## amorphous gallium-zinc oxide (5:1 Ga:Zn), Ga atom (neighbours O at 1.87, 1.88, 1.90, 1.95 and 2.18 Å; nearest metal Ga at 2.91 Å; 6.79 Å from the defect) at an O vacancy (charge +1; the missing O was bonded to 4 Ga; nearest metals Ga at 1.8 Å, Ga at 2.0 Å, Ga at 2.2 Å, Ga at 2.4 Å and Ga at 3.0 Å)
LAK on r2SCAN geometries results
remark: a learned potential made the glass; this form is never the stable one in HSE06
net s spin on the atom (in its PAW sphere): 0.005 electrons
net p spin on the atom (in its PAW sphere): 0.003 electrons
net d spin on the atom (in its PAW sphere): 0.001 electrons

## F-covered (23.0 per nm²) rearranged C54-TiSi2(001), starting from the bare surface, removal of one surface atom as SiF4(g), surface area of 1.57 nm² per cell
RPBE//r2SCAN+rVV10 results
remark: not checked against measurements; a rebuilt layer, which a real surface needn't reach; an upper bound; its electronic state is in doubt; r2SCAN+rVV10's magnetism here may be an artefact
removal energy (at the easiest site found, with any ligands taken from the surface): -0.45 eV

## aqueous cleavage of the Si-O bond of Si(CH3)2-O in the ring Si(CH3)2O(SiH2O)3 (a cluster model of a low-k organosilicate) by acid hydrolysis with H3O⁺, extra explicit waters: 3, etchant: 1 M, mechanism: associative
LC-ωPBE-D3(BJ)/SMD//B3LYP-D4 results
remark: this method missed its lab check; probably too high, as the hydronium must stay beside the bond
Gibbs energy of the reactant complex relative to the separated reactants (25 °C): 35.8 kJ/mol
Gibbs energy of the first transition state relative to the separated reactants (Si-O forms and 2 H transfers, 25 °C): 101.7 kJ/mol
Gibbs energy of the product complex relative to the separated reactants (25 °C): 52.9 kJ/mol

## reaction Ru(Me-amd)2(CO)2* → Ru(Me-amd)(CO)2* + Me-amd* on Ru(10-15) precovered with 1.8 Me-amd per nm², 1.69 nm² cell, Me-amd: N,N'-dimethylacetamidinate
harmonic transition-state theory on RPBE//rev-vdW-DF2 results
remark: the barrier may be far too high, as the path may not begin at the reactant's lowest pose; may be too fast, as any rise to the separated fragments isn't counted; the reactant is unbound in this method, so this means little
log10 of the forward rate constant in s⁻¹ (200 °C): 13.0
log10 of the forward rate constant in s⁻¹ (300 °C): 13.1
log10 of the forward rate constant in s⁻¹ (400 °C): 13.1

## Si0.5Ge0.5(100) with all dimers as OH–Si–Ge–H, alternating in orientation along the row, O atom (in O3Ru; bonded to Ru) of reacted RuO4 (split into O2Ru (on Ge and Si), O (on Si) and O (on Ge and Si)), surface coverage 0.82 nm⁻²
PBEsol ΔSCF on r2SCAN+rVV10 geometries results
remark: not checked against measurements; one random arrangement of the alloy; other products may be lower; less sure, as electrons probably drifted into a level that the hole pulls down
core-level O 1s binding-energy shift (relative to O bonded to Ru in gaseous RuO4): -4.54 eV

## amorphous indium gallium zinc oxide with an atomic ratio of In:Ga:Zn = 1:1:4, O atom (neighbours Zn at 1.92 Å (which has 4 O), In at 2.10 Å (4 O), In at 2.14 Å (5 O), Zn at 2.27 Å (5 O)), quenched structure 5, no defects, broadening of 1 eV, energy axis shifted so the ZnO peak matches experiment
r2SCAN with half a core hole results
remark: such values missed their lab check; a learned potential made the glass
onset of the O K-edge absorption (where the cross-section reaches 0.25 Mb): 531.57 eV
centroid of the O K-edge absorption (over 528 to 548 eV): 538.49 eV
peak energy of the O K-edge absorption (1st of 4 peaks): 533.0 eV
peak energy of the O K-edge absorption (2nd of 4 peaks): 535.7 eV
peak energy of the O K-edge absorption (3rd of 4 peaks): 540.9 eV
peak energy of the O K-edge absorption (4th of 4 peaks): 545.5 eV

## gaseous imidazole, N atom (bonded to 2 C), gas phase, single molecule
all-electron r2SCAN ΔSCF on r2SCAN+rVV10 geometries results
core-level N 1s binding-energy shift (relative to N bonded to 3 H in gaseous NH3): -1.18 eV

## CoSi2 (No. 225), randomly distributed F_Co substitutional defects, defect-to-lattice-site ratio 12.1:100, corresponding to 36% of the cobalt positions
r2SCAN on PBEsol geometries results
remark: the lattice partly rebuilt itself on relaxing; a cell changed shape, which a film might not allow
rough share of the projected density of states at the Fermi level (on Co): 60 %
rough share of the projected density of states at the Fermi level (on Si): 37 %
rough share of the projected density of states at the Fermi level (on F): 3 %

## hydroxyl-covered anatase TiO2(001) with a terminal OH density of 4.7 × 10¹⁴ cm⁻², surface Ti atom (bonded to 5 O, and to O of the adsorbate; 1.6 Å below the adsorbate-free surface's top heavy atom; Ti-O 1.85 to 2.04 Å, Ti-adsorbate O 2.01 Å) beside the adsorbed product of the step OH* + MeSO3H → O3SMe* + H2O, surface coverage 0.78 nm⁻²
PBEsol ΔSCF on r2SCAN+rVV10 geometries results
remark: its lab check passed, but had no case like this; the real surface's full reconstruction is left out; the product may have lower forms; less sure for a transition metal in a compound
core-level Ti 2p3/2 binding-energy shift (relative to the substrate's own line): 0.13 eV

## the gas-phase dissociation ScH(OiPr)2 → ScH(OiPr) + OiPr
PBE0-D3(BJ)//ωB97X-D3(BJ) results
remark: not checked against measurements
bond dissociation energy at 0 K: 4.93 eV

## non-crystalline In2O3, reaction In-O + H2S → In-SH + H-O of one molecule with one In-O bond, TS, typical 2.1 Å In–O bond with attacked In (5 O) and leaving O (4 In, angles to the bond 99°, 106°, 126°)
r2SCAN+rVV10 results
remark: a learned potential made the glass; other bonds change too
imaginary wavenumber with the rest of the glass held still: 539 cm-1
distance from the attacked In to the leaving O: 2.32 Å
distance from the attacked In to the molecule's S: 2.83 Å
distance from the molecule's S to the transferred H: 1.41 Å
distance from the leaving O to the transferred H: 1.64 Å

## amorphous SiO2 film on amorphous InGaZnO4, added O atom (bonded to 1 Zn at 1.88 Å, 1 Ga at 1.90 Å and 1 In at 2.01 Å; 1.8 Å into the amorphous InGaZnO4 from the interface) at interstitial O (charge -2; 1.8 Å into the amorphous InGaZnO4 from the interface) in a stack
r2SCAN ΔSCF on HSE06 geometries results
remark: atoms' shifts narrowly missed their lab check; one small model of the interface; includes a wider rearrangement of the stack
core-level O 1s binding-energy shift (relative to the mean line inside the amorphous InGaZnO4 without the defect): -1.27 eV

## rutile SnO2 (No. 136), Co(Sn), charge +1, spin 1, about C2v symmetry, nucleus: O with 1 Co at 1.91 Å and 2 Sn at 2.09 to 2.11 Å, 1.91 Å from the atom with the most spin, mean of 4 alike
PBEsol on HSE06 geometries results
remark: the ground state is unsure; another electronic state than HSE06's; not a gapped ground state in this method
isotropic ¹⁷O hyperfine coupling a: -2.85 MHz
axial ¹⁷O hyperfine coupling b (A∥ = a + 2b): -8.15 MHz
quadrupole coupling eQVzz/h of ¹⁷O: 6.52 MHz
net spin on the atom (in its Voronoi cell): 0.079 electrons

## SiH3 adsorbed on Rh(211) precovered with 3.7 Si per nm², 1.07 nm² cell
RPBE//rev-vdW-DF2 results
remark: the same calculation in rev-vdW-DF2 missed its lab check on clean surfaces; an adsorbed state may be short-lived
formation energy (against SiH4(g) and H2(g)): -1.76 eV

## the aqueous cleavage of the Zn-S bond of Zn(OH)(H2O)2-SH (a cluster model of ZnS) by HBr, 3 further explicit waters, etchant at 1 mol/L, its parts already together, an alternative to the lowest path found, a path on which the metal first binds the new group
r2SCAN-D4/SMD//B3LYP-D4 results
remark: this method missed its lab check; the metal has fewer neighbors than in many solids, so may react far more easily than its film; the metal may hold too few waters; ωB97M-V's barriers on metals are below measured ones
Gibbs energy barrier at 25 °C (largest rise from the reactants or any minimum reached first): 64.5 kJ/mol

## WC (P-6m2), Cl trapped at a vacancy of W, Cl next to 5 W and 5 C, host C displaced off the lattice sites
r2SCAN meta-GGA results
shortest Cl-W distance: 2.27 Å
shortest Cl-C distance: 2.79 Å
distance of Cl from the nearest ideal C site (a vacated one): 0.30 Å
distance of Cl from the nearest vacated W site: 1.9 Å

## gas-phase reaction (MeCp)PtMe3 + HBr → Pt(CH3)3Br + MeCpH, MeCpH: 1-methylcyclopentadiene
ωB97M-V//ωB97X-D3(BJ) results
remark: this method missed its lab check on activation energies
activation enthalpy at 298 K (from separated reactants, singlet path): 76.0 kJ/mol

## (0001) surface of AlN with three fluorine atoms for every four outermost aluminum atoms, O atom (bonded to 2 H, and to Al of the surface; donating 2 H bonds to F) of intact adsorbed H2O, surface coverage 1.00 nm⁻²
r2SCAN on r2SCAN+rVV10 geometries results
remark: the slab has an unscreened polarization field; a bond of the surface opens
Bader charge of O (ground state): -1.44 e
Bader charge of O (with the core hole, counting its charge): -0.90 e
adsorbate's gain of Bader electrons with the core hole (which overstates the charge transfer): 0.18

## OH⁻ attack on Si(SiH3)3–Cl (molecular model of silicon after a halogen etch) in water with rupture of the Si–Cl bond, 6 additional explicit water molecules, 1 M etchant, direct pathway without adduct formation
LC-ωPBE-D3(BJ)/SMD//B3LYP-D4 results
remark: this method missed its lab check; rough, as its top isn't a saddle
Gibbs energy barrier at 25 °C (largest rise from the reactants or any minimum reached first): 28.1 kJ/mol
log10 of the Eyring rate per bond in s⁻¹ (25 °C, 1 mol/L of etchant): 7.9

## amorphous indium gallium zinc oxide with an atomic ratio of In:Ga:Zn = 2:3:1, Ga atom (bonded to 5 O; 3.90 Å from the defect) at interstitial H (charge +1; as a hydroxyl; nearest metals Ga at 2.5 Å, In at 2.6 Å, Ga at 2.7 Å, In at 2.9 Å and Ga at 2.9 Å)
r2SCAN meta-GGA results
remark: not checked against measurements; a learned potential made the glass; without the cell's charged background, about 0.2 eV higher per unit of positive charge; with the core hole its sign may differ
initial-state Ga 1s binding-energy shift (relative to its element's mean in the defect-free film): -0.44 eV
initial-state Ga 1s binding-energy shift (relative to the same atom without the defect): 0.04 eV

## Ti5Si3 (No. 193), Mn5Si3-type crystal, [2-1-10] shear loading on (01-10), cell otherwise free to relax
r2SCAN meta-GGA results
remark: run without spin, though a magnetic state lies lower at the highest stress
lowest phonon frequency (of the zone-centre optical modes, negative if imaginary, at 28% shear strain): 1.58 THz

## reaction Al(C2H5)(hfac)* → Al(C2H5)* + hfac* on Al/Cu-terminated θ-CuAl2(101), hfac: hexafluoroacetylacetonate
optB88-vdW//rev-vdW-DF2 results
remark: this method puts whole depositions too far uphill; the surface itself rearranges
reaction energy (each species adsorbed separately): 1.07 eV

## 4H-SiC (P63mc), N on C's site next to S on C's site, in its lowest form at each charge
HSE06 hybrid DFT results
remark: not checked against measurements
change in formation energy at a hydrostatic volume change of -1.5% (charge +1, Fermi level at the valence band top): 197 meV
change in formation energy at a hydrostatic volume change of +1.5% (charge +1, Fermi level at the valence band top): -197 meV
change in formation energy at -2% biaxial strain in the (001) plane (charge +1, Fermi level at the valence band top): 630 meV
change in formation energy at +2% biaxial strain in the (001) plane (charge +1, Fermi level at the valence band top): -748 meV
change in formation energy at -1% strain under uniaxial stress along [100] in the most favourable orientation (charge +1, Fermi level at the valence band top): 135 meV
change in formation energy at +1% strain under uniaxial stress along [100] in the most favourable orientation (charge +1, Fermi level at the valence band top): -154 meV

## zinc-blende AlAs (F-43m), vacancy of As, net spin 0 μB at charge +1 and 1 μB at charge 0
HSE06 hybrid DFT results
remark: one charge is never the lowest (negative U)
mass-weighted displacement ΔQ between the charge states (+1/0): 5.00 amu^½ Å
largest displacement of an atom between the charge states (+1/0): 0.30 Å

## amorphous indium gallium zinc oxide with an atomic ratio of In:Ga:Zn = 1:4:1, O atom (bonded to 2 In and 1 Ga; 3.35 Å from the defect) at an O vacancy with one H 2.0 Å away (charge -1; as H on metal; the missing O was bonded to 1 In and 2 Ga; the metals nearest to the vacant site are Ga at 1.5 Å, In at 1.6 Å, Ga at 2.3 Å, Ga at 3.3 Å and Zn at 3.6 Å)
r2SCAN meta-GGA results
remark: not checked against measurements; a learned potential made the glass; metals trap two of the electrons, and in HSE06 such forms are almost never as stable as charge +1; without the cell's charged background, about 0.2 eV higher per unit of positive charge; with the core hole its sign may differ
initial-state O 1s binding-energy shift (relative to its element's mean in the defect-free film): -0.25 eV
initial-state O 1s binding-energy shift (relative to the same atom without the defect): -0.33 eV

## Zn on Hf's site near the interface of amorphous HfO2 on amorphous InGa3Zn2O8, 1.0 Å into the amorphous HfO2 from interface 1, at a site bonded to 5 O
TASK results
remark: one site in one model; the glass itself may hold the carrier; involves a charge at which the stack's own anions bond to each other; the same calculation in HSE06 missed its lab check
transition level above valence band of amorphous InGa3Zn2O8 (+1/0): 0.60 eV

## Si2H6 adsorbed on α-cristobalite SiO2(101) with 4.9 F per nm², coverage 0.61 per nm², intact
RPBE-D3//r2SCAN+rVV10 results
remark: not checked against measurements
adsorption energy (negative if bound): -0.29 eV

## amorphous indium-gallium oxide (2:1 In:Ga), O atom (bonded to 4 In; 3.03 Å from the defect) at an O vacancy with one H 4.3 Å away (charge -1; as H on metal; the missing O was bonded to 2 In and 1 Ga; the metals nearest to the vacant site are In at 1.8 Å, In at 2.0 Å, In at 2.2 Å, In at 2.3 Å and In at 3.8 Å)
HSE06 on r2SCAN geometries results
remark: such values missed their lab check; a learned potential made the glass; it may ionize in a larger cell; metals trap two of the electrons, and in HSE06 such forms are almost never as stable as charge +1
quadrupole coupling C_Q of ¹⁷O: 1.85 MHz

## the intermediate in the aqueous oxidation of the Ge-Ge bond of Ge(OH)2F-GeH3 (a cluster model of germanium) by HO2⁻, 3 further explicit waters, etchant at 1 mol/L, multistep oxidation; at this point: adduct
B3LYP-D4/C-PCM results
Ge-Ge distance (bond to the leaving group): 2.440 Å

## amorphous HfO2 on amorphous InGaZnO4, O atom (bonded to 1 Ga at 1.84 Å and 2 In at 2.12 to 2.17 Å; 5.5 Å from the defect's centre; 3.4 Å into the amorphous InGaZnO4 from the other interface) at an O vacancy (charge 0; 6.5 Å into the amorphous InGaZnO4 from the interface) in a stack
HSE06 ΔSCF results
remark: atoms' shifts narrowly missed their lab check; one small model of the interface
core-level O 1s binding-energy shift (relative to the same atom without the defect): -0.09 eV

## Si, S(Si)–F(i) center, charge 0, spin 1/2, about Cs symmetry, nucleus: Si with 4 Si at 2.36 to 2.37 Å, 5.88 Å from the atom with the most spin, mean of 3 alike
HSE06 hybrid DFT results
remark: probably depends on the cell's size; sensitive to the k-mesh
net spin on the atom (in its Voronoi cell): 0.006 electrons
net s spin on the atom (in its PAW sphere): 0.002 electrons
net p spin on the atom (in its PAW sphere): 0.001 electrons

## InAl3P4 (P-43m), W on In's site, an ordered alloy
HSE06 hybrid DFT results
distance from the W atom to its nearest neighbour, P (charge +2): 2.34 Å
displacement of the W atom from the lattice site (charge +2): 0.03 Å
distance from the W atom to its nearest neighbour, P (charge +1): 2.37 Å
displacement of the W atom from the lattice site (charge +1): 0.02 Å
distance from the W atom to its nearest neighbour, P (charge 0): 2.37 Å
displacement of the W atom from the lattice site (charge 0): 0.02 Å